Within r²SCAN, an antimony/gallium antimonide (110) Schottky contact is found to have an interface energy of 0.488 J/m².

Within r²SCAN, a beryllium/aluminum antimonide (001) Schottky contact is found to have an interface energy of 1.61 J/m².

a PtGa$_{2}$/gallium arsenide (001) Schottky contact was studied in r²SCAN, where its interface energy equals 0.845 J/m².

a Lu$_{3}$Si$_{5}$/Ga$_{2}$AsP(001) Schottky contact was studied in r²SCAN, where its interface energy equals -0.178 J/m².

Within r²SCAN, Ca on InGaAs2(001) is found to have an interface energy of -3.30 J/m².

Within r²SCAN, a lanthanum disilicide/indium phosphide (110) Schottky contact is found to have an interface energy of -0.517 J/m².

a zirconium/indium phosphide (001) Schottky contact was studied in r²SCAN, where its interface energy equals -2.11 J/m².

a palladium/beryllium telluride (001) Schottky contact was studied in r²SCAN, where its interface energy equals -0.501 J/m².

Within r²SCAN, a rhodium germanide/silicon(111) Schottky contact is found to have an interface energy of -0.138 J/m².

an Er$_{3}$Si$_{5}$/In$_{2}$AsP(001) Schottky contact was studied in r²SCAN, where its interface energy equals 0.280 J/m².

a hafnium/AlGaAs$_{2}$(110) Schottky contact was studied in r²SCAN, where its interface energy equals -0.368 J/m².

a Ru$_{2}$Si/germanium(110) Schottky contact was studied in r²SCAN, where its interface energy equals 0.430 J/m².

Within r²SCAN, WC on GaAs(110) is found to have an interface energy of 2.65 J/m².

Within r²SCAN, a Pd$_{2}$Ge/silicon(001) Schottky contact is found to have an interface energy of 0.564 J/m².

Within r²SCAN, CaSi on GaAs(001) is found to have an interface energy of -0.490 J/m².

a cobalt monosilicide/cadmium sulfide (10$\bar{1}$0) Schottky contact was studied in r²SCAN, where its interface energy equals 1.69 J/m².